formula; space group; system; expt.; method; result
tetragonal HfCo4Zn2Ge; #123; in the HfRu4Zn2Ge lattice; -; LDA; "density of electronic states g(E) within roughly 0.2 eV on either side of the Fermi level 0.654 states/eV per atom; max. atomic spin moment m_s 0.000 μB"
tetragonal SiPd2; #139; +3.38% shear, axes [100] and [001]; unstrained SiPd2 (P-62m): band gap = 0 eV (a metal, no gap); WC; calculated band gap 0.0 eV